Computed values

Calculations on substitutional Mg on the Si site next to substitutional B on the Si site in α-quartz SiO2 in P3221 (charge state -1, C1 symmetry) with RPBE at r²SCAN's lattice yield a mean B–O distance (defect B to 3 O neighbours) of 1.373 Å.